Formula  Case  Functional  Remark  Initial-state In 1s binding-energy shift (relative to its element's mean in the defect-free film) [eV]  Initial-state In 1s binding-energy shift (relative to the same atom without the defect) [eV]
amorphous In-Zn oxide (In:Zn = 2:1)  In atom (neighbours O at 2.03, 2.08, 2.14 and 2.51 Å; H at 1.78 Å; nearest metal Zn at 2.94 Å; 1.78 Å from the defect) at an O vacancy holding one H (charge +1; as H on metal; the missing O was bonded to 3 In; nearest metals In at 2.0 Å, In at 2.3 Å, In at 3.4 Å, In at 3.6 Å and In at 3.8 Å)  r²SCAN  not checked against measurements; a learned potential made the glass; without the cell's charged background, about 0.2 eV higher per unit of positive charge; with the core hole its sign may differ  0.49  0.34
indium gallium oxide (amorphous, 1 In per 2 Ga)  In atom (bonded to 5 O; 3.62 Å from the defect) at an O vacancy with one H 4.3 Å away (charge +1; as H on metal; the missing O was bonded to 1 In and 2 Ga; the metals nearest to the vacant site are Ga at 1.9 Å, In at 2.0 Å, Ga at 2.3 Å, In at 2.9 Å and Ga at 3.5 Å)  r²SCAN  not checked against measurements; a learned potential made the glass; without the cell's charged background, about 0.2 eV higher per unit of positive charge; with the core hole its sign may differ  0.10  -0.03
amorphous In-Zn oxide (In:Zn = 5:1)  In atom (with a share of the trapped electrons; neighbours O at 2.12, 2.14, 2.17 and 2.19 Å; nearest metal In at 3.05 Å; 2.12 Å from the defect) at an O vacancy (charge 0; the missing O was bonded to 2 In and 1 Zn; nearest metals In at 1.2 Å, In at 2.1 Å, Zn at 2.2 Å, Zn at 3.1 Å and In at 3.4 Å)  r²SCAN  not checked against measurements; a learned potential made the glass; with the core hole its sign may differ  0.40  0.52
indium gallium oxide (amorphous, 1 In per 1 Ga)  In atom (bonded to 5 O; 2.76 Å from the defect) at interstitial H (charge -1; as a hydroxyl; nearest metals In at 2.5 Å, In at 2.5 Å, In at 2.6 Å, In at 2.8 Å and Ga at 3.0 Å)  r²SCAN  not checked against measurements; a learned potential made the glass; metals trap two of the electrons, and in HSE06 such forms are almost never as stable as charge +1; includes a lasting rearrangement of the glass; without the cell's charged background, about 0.2 eV higher per unit of positive charge; with the core hole its sign may differ  0.16  -0.20
amorphous phase of In-Ga-Zn-O with 1:3:6 cation stoichiometry  In atom (bonded to 5 O; 3.62 Å from the defect) at an O vacancy (charge +2; the missing O was bonded to 1 Ga and 2 Zn; nearest metals Zn at 2.3 Å, Zn at 2.4 Å, Ga at 2.5 Å, Zn at 2.9 Å and Ga at 3.0 Å)  r²SCAN  not checked against measurements; a learned potential made the glass; without the cell's charged background, about 0.2 eV higher per unit of positive charge; with the core hole its sign may differ  0.26  0.04
amorphous phase of In-Ga-Zn-O with 1:4:1 cation stoichiometry  In atom (bonded to 4 O; 3.34 Å from the defect) at an O vacancy (charge 0; the missing O was bonded to 3 Ga; nearest metals Ga at 2.2 Å, Ga at 2.3 Å, Ga at 2.3 Å, Zn at 2.8 Å and Ga at 3.1 Å)  r²SCAN  not checked against measurements; a learned potential made the glass; includes a lasting rearrangement of the glass; with the core hole its sign may differ  0.17  -0.24
indium zinc oxide (amorphous, 1 In per 3 Zn)  In atom (bonded to 5 O; to 6 O without the defect; 2.70 Å from the defect) at an O vacancy holding one H (charge -1; as H on metal; the missing O was bonded to 3 In and 1 Zn; nearest metals In at 1.6 Å, In at 2.0 Å, Zn at 2.3 Å, In at 2.7 Å and In at 3.6 Å)  r²SCAN  not checked against measurements; a learned potential made the glass; it may ionize in a larger cell; metals trap two of the electrons, and in HSE06 such forms are almost never as stable as charge +1; without the cell's charged background, about 0.2 eV higher per unit of positive charge; with the core hole its sign may differ  0.00  0.01
underdense amorphous InGaZnO4 of density 5.24 g/cm³  In atom (bonded to 4 O; 3.73 Å from the defect) at an O vacancy with one H 4.2 Å away (charge -1; as H on metal; the missing O was bonded to 2 In and 1 Zn; the metals nearest to the vacant site are In at 1.6 Å, In at 1.8 Å, Zn at 2.2 Å, Zn at 2.6 Å and In at 3.4 Å)  r²SCAN  not checked against measurements; a learned potential made the glass; metals trap two of the electrons, and in HSE06 such forms are almost never as stable as charge +1; without the cell's charged background, about 0.2 eV higher per unit of positive charge; with the core hole its sign may differ  0.30  0.13
amorphous phase of In-Ga-Zn-O with 1:2:1 cation stoichiometry  In atom (bonded to 5 O; 2.58 Å from the defect) at an O vacancy holding one H (charge +1; as H on metal; the missing O was bonded to 1 In and 2 Ga; nearest metals Ga at 1.7 Å, In at 2.7 Å, Ga at 2.9 Å, Ga at 3.0 Å and Zn at 3.1 Å)  r²SCAN  not checked against measurements; a learned potential made the glass; without the cell's charged background, about 0.2 eV higher per unit of positive charge; with the core hole its sign may differ  -0.34  -0.01
indium zinc oxide (amorphous, 1 In per 2 Zn)  In atom (bonded to 6 O; 3.68 Å from the defect) at interstitial H (charge -1; as H on metal; nearest metals Zn at 1.6 Å, Zn at 1.8 Å, Zn at 2.5 Å, In at 2.9 Å and Zn at 3.3 Å)  r²SCAN  not checked against measurements; a learned potential made the glass; usually not the lowest form at this charge; without the cell's charged background, about 0.2 eV higher per unit of positive charge; with the core hole its sign may differ  -0.03  -0.18
amorphous In2O3  In atom (bonded to 6 O; 3.64 Å from the defect) at an O vacancy holding one H (charge +1; as H on metal; the missing O was bonded to 3 In; nearest metals In at 2.1 Å, In at 2.2 Å, In at 2.3 Å, In at 3.1 Å and In at 3.2 Å)  r²SCAN  not checked against measurements; a learned potential made the glass; without the cell's charged background, about 0.2 eV higher per unit of positive charge; with the core hole its sign may differ  0.04  0.20
indium gallium oxide (amorphous, 2 In per 1 Ga)  In atom (bonded to 7 O; 3.68 Å from the defect) at an O vacancy holding two H (charge 0; as two H on metals; the missing O was bonded to 1 In and 2 Ga; nearest metals Ga at 1.9 Å, Ga at 2.0 Å, In at 2.5 Å, In at 3.1 Å and In at 3.3 Å)  r²SCAN  not checked against measurements; a learned potential made the glass; with the core hole its sign may differ  -0.02  0.05
amorphous phase of In-Ga-Zn-O with 3:1:1 cation stoichiometry  In atom (bonded to 4 O; 3.89 Å from the defect) at interstitial H (charge -1; as a hydroxyl; nearest metals Zn at 2.4 Å, In at 2.6 Å, Ga at 2.6 Å, In at 2.7 Å and In at 2.9 Å)  r²SCAN  not checked against measurements; a learned potential made the glass; metals trap two of the electrons, and in HSE06 such forms are almost never as stable as charge +1; includes a lasting rearrangement of the glass; without the cell's charged background, about 0.2 eV higher per unit of positive charge; with the core hole its sign may differ  0.10  -0.11
amorphous In-Ga-Zn oxide (In:Ga:Zn = 3:1:2)  In atom (bonded to 6 O; 3.69 Å from the defect) at an O vacancy holding one H (charge -1; as H on metal; the missing O was bonded to 1 In and 2 Zn; nearest metals Zn at 1.8 Å, In at 1.9 Å, Zn at 1.9 Å, In at 3.1 Å and Ga at 3.5 Å)  r²SCAN  not checked against measurements; a learned potential made the glass; it may ionize in a larger cell; metals trap two of the electrons, and in HSE06 such forms are almost never as stable as charge +1; without the cell's charged background, about 0.2 eV higher per unit of positive charge; with the core hole its sign may differ  -0.03  -0.09
amorphous phase of In-Ga-Zn-O with 4:1:1 cation stoichiometry  In atom (bonded to 6 O; 3.50 Å from the defect) at an O vacancy with one H 3.2 Å away (charge -1; as H on metal; the missing O was bonded to 2 In, 1 Ga and 1 Zn; the metals nearest to the vacant site are Ga at 1.5 Å, In at 1.9 Å, In at 2.1 Å, Ga at 3.7 Å and In at 3.8 Å)  r²SCAN  not checked against measurements; a learned potential made the glass; it may ionize in a larger cell; metals trap two of the electrons, and in HSE06 such forms are almost never as stable as charge +1; includes a lasting rearrangement of the glass; without the cell's charged background, about 0.2 eV higher per unit of positive charge; with the core hole its sign may differ  -0.33  0.11
amorphous phase of In-Ga-Zn-O with 3:2:1 cation stoichiometry  In atom (bonded to 6 O; 2.68 Å from the defect) at interstitial H (charge -1; as a hydroxyl; nearest metals Ga at 2.3 Å, Zn at 2.6 Å, In at 2.7 Å, Ga at 2.7 Å and Ga at 3.0 Å)  r²SCAN  not checked against measurements; a learned potential made the glass; it may ionize in a larger cell; metals trap two of the electrons, and in HSE06 such forms are almost never as stable as charge +1; without the cell's charged background, about 0.2 eV higher per unit of positive charge; with the core hole its sign may differ  -0.42  -0.57